DFT results

Crystal  Symmetry  System  Method  Remark  Result  experiment
AuRhS2  P6_3/mmc, No. 194  -  r2SCAN meta-GGA  -  elastic constant C33 330.3 GPa; elastic constant C44 18.95 GPa; Hill-averaged Poisson ratio 0.360; longitudinal wave velocity of the polycrystalline aggregate 4.543 km s⁻¹; transverse wave speed cT in a polycrystalline solid 2.126 km s⁻¹; Debye temperature from elastic constants 267.2 K  -
HgN3  P21/c  at 2 GPa  MS1  -  calculated Eg (direct) 2.684 eV  -
CrHfF6  I4/mmm, No. 139  -  DFT (PBEsol)  without LO-TO splitting  highest phonon wavenumber at q = 0 (without LO–TO splitting) 660 cm⁻¹  -
Co5Ni  Cmmm, No. 65  +1.6% strain along [100], no Poisson relaxation  v2-sregTM  -  calculated energy gap 0.00 eV  -
VZnGa  P6_3/mmc, No. 194  -  r2SCAN meta-GGA  -  net magnetic moment μ 0.55 μB/atom  -
La3FeAl2O9  Cmmm, No. 65  -  AM05+U  -  calculated energy gap 1.50 eV  -
Zr2MnS4  Fd-3m, No. 227  NSP calculation  DFT (PBEsol)  -  mean atomic volume 18.8 Å^3/atom  -
NbW  Cmmm, No. 65  -  MS2  -  mean atomic volume 16.6 Å^3/atom  -
Na2Zn2GeSn  P-6m2, No. 187  -  PET-OMat-S (machine-learned potential)  -  formation energy -0.07 eV atom⁻¹  -
GaAlAsSb  P3m1  on the lattice of GaAlPSb  r2SCAN meta-GGA  -  mean distance to the closest neighbouring atom 2.479 Å; mean distance between the arsenic site and the 4 closest atoms 2.472 Å  -
SrNi2P2  I4/mmm, No. 139  -  HSE06 hybrid DFT  -  mean atomic volume 16.7 Å^3/atom  -
LiAg2Cl3  Cmmm, No. 65  -  DD-RSH-CAM  -  photon energy at which the absorption coefficient reaches 10 μm⁻¹ 6.379 eV; R(589 nm) 8.764 %; real part of the complex refractive index at 589 nm 1.841; 589 nm extinction coefficient 0.000; real part of the complex refractive index at 193 nm 2.486; 193 nm extinction coefficient 0.187  -
Pt2Cu2Mn  R-3m  -  PET-OMat-S (machine-learned potential)  not the ground state  lowest Γ-point phonon frequency excluding acoustic modes (imaginary reported as negative) 47.73 cm⁻¹  -
Cs4Au2BiP  Amm2, No. 38  -  PET-OMat-S (machine-learned potential)  without LO-TO splitting  highest phonon wavenumber at q = 0 (without LO–TO splitting) 291 cm⁻¹  -
MnNi5Ga4  P4/mmm  on the lattice of MnNi5Al4  mBEEF  -  density of states within about 0.2 eV of the Fermi energy 0.467 states/eV per atom; spin polarization near EF -15.02 %; largest local magnetic moment (spin contribution) 3.788 μ_B  -
PbLaAgSe3  P2_1/m, No. 11  using the BaLaAgSe3 cell parameters  DFT (PBEsol)  -  photon energy at which the absorption coefficient reaches 10 μm⁻¹ 1.956 eV; R(589 nm) 41.45 %; real part of the complex refractive index at 589 nm 4.454; 589 nm extinction coefficient 0.827; real part of the complex refractive index at 193 nm 1.334; 193 nm extinction coefficient 1.737  -
HfSn4S4Se6  P3m1, No. 156  -  optPBE-vdW  -  mean atomic volume 26.2 Å^3/atom  -
AlGa3Te3Se  Cm, No. 8  -  PBE0  -  calculated energy gap 2.06 eV  -
C7H7IN2S  P-1, No. 2  at a pressure of 2 GPa  r²SCAN+D4  -  effective mass of electrons 2.40 m₀  -
Li4TiS4  I-42m, No. 121  -  TASK  -  calculated energy gap 3.25 eV  -
MoSiGe  P3_212, No. 153  +1.5% (11-20) biaxial strain  r2SCAN meta-GGA  -  perpendicular strain ε⊥ along the (11-20) normal -0.758 %  -
L10 TiAl  -  -  HSE06 hybrid DFT  -  calculated energy gap 0.00 eV  TiAl (phase not stated): band gap 0 eV (metallic, no gap)
Mg2HgZnTe4  R3m, No. 160  -  PET-OMat-S (machine-learned potential)  without LO-TO splitting  highest phonon wavenumber at q = 0 (without LO–TO splitting) 270 cm⁻¹  -
Cs2PbF6  Fm-3m, No. 225  -  G0W0+BSE  -  binding energy Eb of the lowest-energy direct exciton 3.088 eV; lowest bright exciton energy 5.638 eV; BSE refractive index at 589 nm 1.499  -
Pb4SnS3Se2  I4/mmm, No. 139  +3.6% biaxial (110) strain at constant perpendicular cell length  r2SCAN meta-GGA  -  calculated energy gap 0.57 eV  -
Ti3MoCo4  R-3m, No. 166  -  DFT (PBEsol)  -  formation energy -0.25 eV atom⁻¹  -
Ti2Fe3Al  P4/mmm, No. 123  using the V2Fe3Al cell parameters  MGGAC  -  calculated energy gap 0.00 eV  -
C2H6Hg  P2_1/c, No. 14  -  GLLB-SC  doubtful  mh* (harmonic average over directions) 2.890 m₀  -
BaCaO2  P4/mmm, No. 123  -  DFT (PBEsol)  -  elastic constant C33 166.0 GPa; elastic constant C44 46.33 GPa; Hill-averaged Poisson ratio 0.270; longitudinal wave velocity of the polycrystalline aggregate 5.595 km s⁻¹; transverse wave speed cT in a polycrystalline solid 3.141 km s⁻¹; Debye temperature from elastic constants 399.9 K  -
MgHgZn2Te4  Amm2, No. 38  -1% (010) biaxial strain  DFT-LDA  -  calculated Eg (direct) 0.384 eV  -
SrTe3  P-42_1m, No. 113  -  HSE06 hybrid DFT  -  formation energy -0.90 eV atom⁻¹  -
TaMoCo4Al2  P4/mmm, No. 123  -  OFR2  -  density of states within about 0.2 eV of the Fermi energy 0.338 states/eV per atom; spin polarization near EF 86.55 %; largest local magnetic moment (spin contribution) 1.141 μ_B  -